{"compound": "ReTm2B6", "space_group": "Pbam", "method": "DFT-r2SCAN", "Im ε_inter at ħω = 3 eV": 13, "Im ε_inter at ħω = 5 eV": 9.8}
{"compound": "Sn2In3AuCa3", "space_group": "P-62m", "method": "DFT-r2SCAN", "Im ε_inter at ħω = 0.5 eV": 9.5, "Im ε_inter at ħω = 0.75 eV": 11, "Im ε_inter at ħω = 1 eV": 33, "Im ε_inter at ħω = 1.25 eV": 53, "Im ε_inter at ħω = 1.5 eV": 32, "Im ε_inter at ħω = 2 eV": 31}
{"compound": "ScIr3B3", "space_group": "P63/m", "method": "DFT-r2SCAN", "Im ε_inter at ħω = 3 eV": 18, "Im ε_inter at ħω = 5 eV": 9.4}
{"compound": "Zn5TiMg4", "space_group": "P4/mmm", "method": "DFT-r2SCAN", "Im ε_inter at ħω = 3 eV": 14, "Im ε_inter at ħω = 5 eV": 2.9}
{"compound": "GaBi2", "space_group": "P6/mmm", "method": "r2SCAN+rVV10", "Im ε_inter at ħω = 3 eV": 18, "Im ε_inter at ħω = 5 eV": 3.2}
{"compound": "La2Au3ZnAl4", "space_group": "P-4m2", "method": "DFT-r2SCAN", "Im ε_inter at ħω = 3 eV": 9.8, "Im ε_inter at ħω = 5 eV": 8.6}
{"compound": "RhTaB3", "space_group": "Cmcm", "method": "DFT-r2SCAN", "Im ε_inter at ħω = 0.5 eV": 43, "Im ε_inter at ħω = 0.75 eV": 40, "Im ε_inter at ħω = 1 eV": 38, "Im ε_inter at ħω = 1.25 eV": 32, "Im ε_inter at ħω = 1.5 eV": 26, "Im ε_inter at ħω = 2 eV": 24}
{"compound": "Sr3Cu2Zn9", "space_group": "Immm", "method": "DFT-r2SCAN", "Im ε_inter at ħω = 0.5 eV": 75, "Im ε_inter at ħω = 0.75 eV": 34, "Im ε_inter at ħω = 1 eV": 26, "Im ε_inter at ħω = 1.25 eV": 20, "Im ε_inter at ħω = 1.5 eV": 18, "Im ε_inter at ħω = 2 eV": 16}
{"compound": "hafnium ditelluride", "space_group": "R-3m", "method": "r2SCAN+rVV10", "Im ε_inter at ħω = 0.5 eV": 0.03, "Im ε_inter at ħω = 0.75 eV": 0.04, "Im ε_inter at ħω = 1 eV": 4.1, "Im ε_inter at ħω = 1.25 eV": 9.9, "Im ε_inter at ħω = 1.5 eV": 30, "Im ε_inter at ħω = 2 eV": 9.9}
{"compound": "ZnPdRuSc", "space_group": "Pmmm", "method": "DFT-r2SCAN", "Im ε_inter at ħω = 0.5 eV": 18, "Im ε_inter at ħω = 0.75 eV": 26, "Im ε_inter at ħω = 1 eV": 26, "Im ε_inter at ħω = 1.25 eV": 18, "Im ε_inter at ħω = 1.5 eV": 19, "Im ε_inter at ħω = 2 eV": 22}
{"compound": "PdRh3Sc4", "space_group": "R-3m", "method": "DFT-r2SCAN", "Im ε_inter at ħω = 3 eV": 6.2, "Im ε_inter at ħω = 5 eV": 13}
{"compound": "SnV3", "space_group": "Pm-3n", "method": "DFT-r2SCAN", "Im ε_inter at ħω = 0.5 eV": 50, "Im ε_inter at ħω = 0.75 eV": 48, "Im ε_inter at ħω = 1 eV": 37, "Im ε_inter at ħω = 1.25 eV": 33, "Im ε_inter at ħω = 1.5 eV": 29, "Im ε_inter at ħω = 2 eV": 26}
{"compound": "V6SiP", "space_group": "Pm-3", "method": "DFT-r2SCAN", "Im ε_inter at ħω = 3 eV": 22, "Im ε_inter at ħω = 5 eV": 8.9}
{"compound": "PdRh2Y4", "space_group": "R-3m", "method": "DFT-r2SCAN", "Im ε_inter at ħω = 0.5 eV": 38, "Im ε_inter at ħω = 0.75 eV": 33, "Im ε_inter at ħω = 1 eV": 28, "Im ε_inter at ħω = 1.25 eV": 23, "Im ε_inter at ħω = 1.5 eV": 20, "Im ε_inter at ħω = 2 eV": 15}
{"compound": "Mg4Pd3As", "space_group": "R-3m", "method": "DFT-r2SCAN", "Im ε_inter at ħω = 3 eV": 8.1, "Im ε_inter at ħω = 5 eV": 5.0}
{"compound": "zinc-blende chromium mononitride", "method": "DFT-r2SCAN", "Im ε_inter at ħω = 0.5 eV": 0.00, "Im ε_inter at ħω = 0.75 eV": 1.5, "Im ε_inter at ħω = 1 eV": 6.6, "Im ε_inter at ħω = 1.25 eV": 24, "Im ε_inter at ħω = 1.5 eV": 36, "Im ε_inter at ħω = 2 eV": 15}
{"compound": "La3Ca2", "space_group": "R-3m", "method": "DFT-r2SCAN", "Im ε_inter at ħω = 3 eV": 5.4, "Im ε_inter at ħω = 5 eV": 2.3}
{"compound": "In5Ga", "space_group": "Cmmm", "method": "DFT-r2SCAN", "Im ε_inter at ħω = 3 eV": 4.6, "Im ε_inter at ħω = 5 eV": 0.98}
{"compound": "Ga7Ir4Ca3", "space_group": "C2/m", "method": "DFT-r2SCAN", "Im ε_inter at ħω = 0.5 eV": 68, "Im ε_inter at ħω = 0.75 eV": 58, "Im ε_inter at ħω = 1 eV": 40, "Im ε_inter at ħω = 1.25 eV": 30, "Im ε_inter at ħω = 1.5 eV": 27, "Im ε_inter at ħω = 2 eV": 17}
{"compound": "Ni2Y6Sb", "space_group": "Immm", "method": "DFT-r2SCAN", "Im ε_inter at ħω = 3 eV": 12, "Im ε_inter at ħω = 5 eV": 6.0}
{"compound": "PbTm3C", "space_group": "Pm-3m", "method": "DFT-r2SCAN", "Im ε_inter at ħω = 0.5 eV": 2.4, "Im ε_inter at ħω = 0.75 eV": 4.5, "Im ε_inter at ħω = 1 eV": 13, "Im ε_inter at ħω = 1.25 eV": 13, "Im ε_inter at ħω = 1.5 eV": 16, "Im ε_inter at ħω = 2 eV": 17}
{"compound": "Ni2Ca3Ge8", "space_group": "Cmmm", "method": "DFT-r2SCAN", "Im ε_inter at ħω = 0.5 eV": 64, "Im ε_inter at ħω = 0.75 eV": 31, "Im ε_inter at ħω = 1 eV": 22, "Im ε_inter at ħω = 1.25 eV": 21, "Im ε_inter at ħω = 1.5 eV": 25, "Im ε_inter at ħω = 2 eV": 23}
{"compound": "ThCr2Si2-type Co2NdSi2", "method": "DFT-r2SCAN", "Im ε_inter at ħω = 0.5 eV": 47, "Im ε_inter at ħω = 0.75 eV": 35, "Im ε_inter at ħω = 1 eV": 25, "Im ε_inter at ħω = 1.25 eV": 17, "Im ε_inter at ħω = 1.5 eV": 15, "Im ε_inter at ħω = 2 eV": 12}
{"compound": "NbCo4Ru", "space_group": "F-43m", "method": "DFT-r2SCAN", "Im ε_inter at ħω = 3 eV": 25, "Im ε_inter at ħω = 5 eV": 8.2}
{"compound": "LaY2Si6", "space_group": "P6/mmm", "method": "DFT-r2SCAN", "Im ε_inter at ħω = 0.5 eV": 59, "Im ε_inter at ħω = 0.75 eV": 40, "Im ε_inter at ħω = 1 eV": 44, "Im ε_inter at ħω = 1.25 eV": 45, "Im ε_inter at ħω = 1.5 eV": 36, "Im ε_inter at ħω = 2 eV": 18}
{"compound": "Ga5InLa6", "space_group": "Immm", "method": "DFT-r2SCAN", "Im ε_inter at ħω = 3 eV": 10, "Im ε_inter at ħω = 5 eV": 6.9}
{"compound": "TaHfCa2As4", "space_group": "P2/m", "method": "DFT-r2SCAN", "Im ε_inter at ħω = 0.5 eV": 10, "Im ε_inter at ħω = 0.75 eV": 11, "Im ε_inter at ħω = 1 eV": 13, "Im ε_inter at ħω = 1.25 eV": 13, "Im ε_inter at ħω = 1.5 eV": 12, "Im ε_inter at ħω = 2 eV": 8.8}
{"compound": "InY6Si2Te3", "space_group": "C2/m", "method": "r2SCAN+rVV10", "Im ε_inter at ħω = 3 eV": 9.2, "Im ε_inter at ħω = 5 eV": 9.0}
{"compound": "Ca3InGa2", "space_group": "P4/mmm", "method": "DFT-r2SCAN", "Im ε_inter at ħω = 0.5 eV": 12, "Im ε_inter at ħω = 0.75 eV": 11, "Im ε_inter at ħω = 1 eV": 15, "Im ε_inter at ħω = 1.25 eV": 17, "Im ε_inter at ħω = 1.5 eV": 19, "Im ε_inter at ħω = 2 eV": 11}
{"compound": "In2Au2AgMgY3", "space_group": "Amm2", "method": "DFT-r2SCAN", "Im ε_inter at ħω = 3 eV": 14, "Im ε_inter at ħω = 5 eV": 6.2}
{"compound": "Ga6Pt9Ca2", "space_group": "P6/mmm", "method": "DFT-r2SCAN", "Im ε_inter at ħω = 3 eV": 7.1, "Im ε_inter at ħω = 5 eV": 4.8}
{"compound": "IrPd3Se8", "space_group": "R-3m", "method": "r2SCAN+rVV10", "Im ε_inter at ħω = 0.5 eV": 42, "Im ε_inter at ħω = 0.75 eV": 21, "Im ε_inter at ħω = 1 eV": 22, "Im ε_inter at ħω = 1.25 eV": 17, "Im ε_inter at ħω = 1.5 eV": 20, "Im ε_inter at ħω = 2 eV": 19}